First-principles data

WC gives an isolated sheet of trigonal MnI<sub>2</sub> in P-3m1 (2 layers thick) (remark: not the ground state) a largest single-site spin moment (m<sub>max</sub>) of 4.479 μB.

MACE-MPA-0 (machine-learned potential) gives orthorhombic In<sub>3</sub>Ga<sub>2</sub>As<sub>4</sub>Sb in Imm2 a bulk modulus K of 51 GPa.

SevenNet-l3i5+D3(BJ) (machine-learned potential) predicts that a neutral Li interstitial in LiPF6 in R-3 (under +3% of biaxial strain in the (0001) plane (on the ordered crystal's own axes), 32-atom cell, from the pure elements) has an E<sub>form</sub> of -2.5 eV.

DFT (r2SCAN) predicts that a sheet of TiSnPtSe6 in Cm (1 layer) (remark: doubtful: it includes the strain energy of another functional's geometry) has a ΔH<sub>f</sub> of -0.7 eV/atom.

DFT (PBE) gives In<sub>Ge</sub> in tetragonal ordered Ge<sub>0.5</sub>Si<sub>0.5</sub>C in P-4m2 (site fraction 1/8) an a-axis length of 3.200 Å, a unit-cell edge length c of 4.546 Å, an average bond length at the dopant site (4 nearest neighbors) of 2.164 Å and an atomic volume change ΔΩ/Ω<sub>0</sub> of 2.036 %.

DFT (PBE) gives S<sub>Se</sub> (next to 3 Sb) in a sheet of Bi<sub>2</sub>Sb<sub>4</sub>Se<sub>6</sub>Te<sub>3</sub> (site fraction 1/12) a substitutional energy of 0.1 eV.

DFT (PBE) gives orthorhombic ordered Sc<sub>0.8</sub>In<sub>0.2</sub>N(010) in Immm (4.6 Å thick film) an ionization energy of 3.9 eV.

DFT (PBE) predicts that S<sub>As</sub> in cubic ordered Al<sub>0.75</sub>In<sub>0.25</sub>As in P-43m (site fraction 1/16) has an a-axis length of 5.838 Å, an average bond length at the dopant site (4 nearest neighbors) of 2.533 Å and an atomic volume change ΔΩ/Ω<sub>0</sub> of -0.042 %.

GLLB-SC gives an isolated sheet of 1T-HfS<sub>2</sub> (2 layers thick) (remark: doubtful: the result may have an error that comes from the set-up or the analysis) a m<sub>e</sub>* of 0.44 m₀.

DFT (PBEsol) predicts that tetragonal ZrSiSe(100) in P4/nmm (9.0 Å thick film) has a mean nearest-neighbour distance of 2.637 Å, a slab thickness between the outermost nuclei of 7.498 Å and a shortest interatomic distance of 2.474 Å.

DFT-LDA gives Te<sub>Sb</sub> in orthorhombic InGaPSb in Pmm2 (x_Te = 12.5%) a calculated HOMO-LUMO energy gap ΔE<sub>HL</sub> of 0.000 eV.

DFT (PBEsol) predicts that tetragonal ScSiGeNbO<sub>8</sub> in I-4m2 has a bulk modulus K of 214 GPa.

DFT-LDA gives MgCdZn4O6 in P3m1 an a-axis length of 3.241 Å and a unit-cell edge length c of 15.93 Å.

hybrid DFT (HSE06) predicts that the (110) surface of zinc-blende InSb in F-43m (13.7 Å film) has an EA of 3.6 eV. In experiments on it, the electron affinity is 4.59 eV (single crystal, (110) face, photoelectric threshold minus gap).

HSE06@PBE gives tetragonal HfSn<sub>3</sub>O<sub>8</sub> in P-42m a calculated band gap of 3.0 eV.

DFT (PBE) predicts that zircon-type BNbO<sub>4</sub>(110) (4.4 Å thick film) has an EA of 5.4 eV.

HSE06@PBE gives an isolated sheet of rhombohedral ordered In<sub>0.5</sub>Ga<sub>0.5</sub>Se in R3m (1-layer) (remark: doubtful) an ionization energy of 6.5 eV.

PBE0@PBE gives monoclinic ZrSn<sub>3</sub>S<sub>8</sub> in C2/m a calculated band gap of 2.1 eV.

DFT (PBE) gives the (11-20) surface of wurtzite AlN in P63mc (9.4 Å film) a mean nearest-neighbour distance of 1.854 Å, a slab thickness between the outermost nuclei of 7.809 Å and a shortest interatomic distance of 1.797 Å.

DFT (r2SCAN) gives Au<sub>Cu</sub> in tetragonal AgCuSn in I4/mmm (x_Au = 25%) a density of states within about 0.4 eV of the Fermi energy of 0.315 states/eV per atom.

DFT-LDA predicts that Pd2PtCo3O6 in C2/m has a crystal density of 9.591 g/cm^3, a mean nearest-neighbour distance of 1.894 Å, an a-axis length of 4.826 Å, a b-axis length of 8.359 Å, a unit-cell edge length c of 6.061 Å and a lattice angle β of the conventional cell of 105.4 °.

DFT (PBE) gives Al2PAs in Pm a ΔH<sub>f</sub> of -0.6 eV/atom.

EAM (force field) gives monoclinic PdNiAuAg in Cm a Hill shear modulus of 39.89 GPa, a polycrystalline Young's modulus (Hill) of 110.3 GPa and a polycrystalline Poisson's ratio ν (Hill average) of 0.382.

DFT (PBEsol) gives orthorhombic CaSn in Cmcm (remark: doubtful: it includes the strain energy of another functional's geometry) a ΔH<sub>f</sub> of -0.6 eV/atom. Experiment gives CaSn (Cmcm) a formation enthalpy of -38 kcal/mol, or -0.824 eV/atom (298 K).